Computed values

Task: estimate the PBEsol result for barium lead oxide (BaPb2O3) (Imma, #74) (constrained to the BaSn2O3 lattice).
Answer: computed smallest direct gap 1.417 eV